crystal, functional, energy relative to the Pbcn phase [meV atom⁻¹]
rutile GeO2, MACE-MPA-0+D3(BJ) (machine-learned potential), -30.43